{"formula": "CsMg2Zn2As3", "sg": "Pmmm", "case": "neutral He interstitial, 32-atom cell, from the pure elements", "xc": "mBEEF", "remark": "doubtful: it includes the strain energy of another functional's geometry", "energy of formation [eV]": 0.71}
{"formula": "Hf2Zr2MoC5", "sg": "R3m", "case": "neutral vacant Hf site (Va_Hf) (site 1 of 2), 30-atom host supercell, chemical potentials taken from the elemental phases", "xc": "HSE06", "remark": "doubtful: it includes the strain energy of another functional's geometry", "energy of formation [eV]": 10.42}
{"formula": "Ba3ZrRu2O9", "sg": "P63/mmc", "case": "neutral Ba vacancy (site 1 of 2), 30-atom cell, from the pure elements", "xc": "r²SCAN", "energy of formation [eV]": 6.69}
{"formula": "NbPt6In", "sg": "P4/mmm", "case": "neutral C interstitial (C_i), 32-atom host supercell, chemical potentials taken from the elemental phases", "xc": "r2SCAN+SOC", "remark": "doubtful: it includes the strain energy of another functional's geometry", "energy of formation [eV]": 4.17}
{"formula": "ordered CdS0.75Se0.25", "sg": "Pm", "case": "neutral vacant Cd site (Va_Cd) (site 2 of 4), 32-atom host supercell, chemical potentials taken from the elemental phases", "xc": "r²SCAN", "energy of formation [eV]": 4.59}
{"formula": "BaB6", "sg": "Pm-3m", "case": "neutral Ba interstitial, 56-atom cell, Ba-rich", "xc": "MS-B86bl", "energy of formation [eV]": 9.38}
{"formula": "NbNi2Al3", "sg": "P4/mmm", "case": "neutral vacant Nb site (Va_Nb), 24-atom host supercell, chemical potentials taken from the elemental phases", "xc": "HSE06", "remark": "doubtful: it includes the strain energy of another functional's geometry", "energy of formation [eV]": 2.14}
{"formula": "Si2GeSn", "sg": "I212121", "case": "neutral Si-on-Sn antisite, 32-atom cell, from the pure elements", "xc": "PET-OMat-S (machine-learned potential)", "energy of formation [eV]": -0.18}
{"formula": "Zr7C2N5", "sg": "P-1", "case": "neutral N vacancy (site 1 of 3), 28-atom cell, from the pure elements", "xc": "r²SCAN", "energy of formation [eV]": 3.42}
{"formula": "Mg2Pb5S7", "sg": "C2/m", "case": "neutral S vacancy (site 3 of 4), 42-atom cell, from the pure elements", "xc": "vdW-DF-cx", "remark": "doubtful: it includes the strain energy of another functional's geometry", "energy of formation [eV]": 2.27}
{"formula": "In5Ga2P3As4", "sg": "Cm", "case": "neutral vacant In site (Va_In) (site 2 of 5), 42-atom host supercell, chemical potentials taken from the elemental phases", "xc": "r²SCAN", "energy of formation [eV]": 3.66}
{"formula": "Ti2Al5", "sg": "P-1", "case": "neutral N interstitial (N_i), supercell of 28 atoms, under aluminum-rich conditions", "xc": "PET-OMat-S (machine-learned potential)", "energy of formation [eV]": -1.61}
{"formula": "KGaSb4", "sg": "Pnma", "case": "neutral K vacancy, 48-atom cell, from the pure elements", "xc": "WC", "remark": "doubtful: it includes the strain energy of another functional's geometry", "energy of formation [eV]": 2.25}
{"formula": "Hf3Zr2S8Te2", "sg": "P-3m1", "case": "neutral S vacancy (site 1 of 4), 45-atom cell, from the pure elements", "xc": "r2SCAN+D3(BJ)", "energy of formation [eV]": 4.16}
{"formula": "Cu2ZnO4", "sg": "R3m", "case": "neutral vacant O site (Va_O) (site 2 of 4), 28-atom host supercell, chemical potentials taken from the elemental phases", "xc": "PBEsol", "energy of formation [eV]": 0.39}
{"formula": "In4Al4P3As5", "sg": "Cm", "case": "neutral As-on-Al antisite (next to 2 As and 2 P), 32-atom cell, from the pure elements", "xc": "PET-OMat-S (machine-learned potential)", "energy of formation [eV]": 2.08}